* HgTl₂F₂ (space group I4/mmm), neutral Tlᵢ, 25-site supercell: DFT-HSE06 calculated maximum bandgap in the neighbourhood of the Fermi energy 1.142 eV, calculated highest occupied to lowest unoccupied eigenvalue gap 0.000 eV
* Ta2WMo8 (space group C2/m): DFT-PBEsol Debye characteristic temperature from elastic data 413.8 K
* Pt2Ge (space group P31m), Na substituting for Ge (site 1 of 2), 1 in 9: r2SCAN+SOC (remark: doubtful: it includes the strain energy of another functional's geometry) substitutional energy 1.75 eV
* HfTiMnRh (space group P4mm): r2SCAN+rVV10 formation energy from the elements -0.57 eV atom⁻¹
* Ca2SnS4 (space group Pbam), (100) surface, 10.6 Å film: DFT-PBEsol surface energy 0.89 J m⁻²
* Pt₇Ag₆ (space group R3̄m), (101̄1) surface, 13.5 Å slab: DFT-r2SCAN surface energy 1.41 J m⁻²
* ordered PbS₀.₄Se₀.₆ (space group Immm), (100) surface, 8.5 Å slab: DFT-PBEsol ionization energy 4.71 eV
* ordered GaSe₀.₅S₀.₅, two-dimensional (2D) nanosheet: DFT (LDA) electron affinity χ 3.94 eV
* CdHg2SeO6 (space group P-1): r2SCAN+D3(BJ)-ATM calculated maximum bandgap in the neighbourhood of the Fermi energy 1.665 eV, calculated highest occupied to lowest unoccupied eigenvalue gap 1.665 eV
* NbTe₄ (niobium tetratelluride) (space group P4/mcc): MACE-MPA-0 (machine-learned potential) formation energy from the elements -0.39 eV atom⁻¹
* Ni6Zn2C (space group Fm-3m), Ag substituting for Zn, 1 in 8: DFT-r2SCAN lattice parameter along the a axis 7.251 Å, average of the 12 shortest interatomic distances from the doping site 2.616 Å, relative change in mean atomic volume 1.049 %
* HfZr2TiS8 (space group C222): CAM-B3LYP calculated band gap 3.47 eV